First-principles data

A substitutional Zn impurity at the Al site complexed with a substitutional Zn impurity at the Al site in AlN (charge -1, spin 1/2, about Cs symmetry, nucleus: Al with 4 N at 1.86 to 1.90 Å, 1.86 Å from the atom with the most spin, mean of 2 alike) was studied in HSE (remark: the isotropic part lacks core polarization), where its isotropic hyperfine parameter a for ²⁷Al equals -22.7 MHz and its b(²⁷Al) = (A$_{∥}$ − A$_{iso}$)/2 equals 0.54 MHz.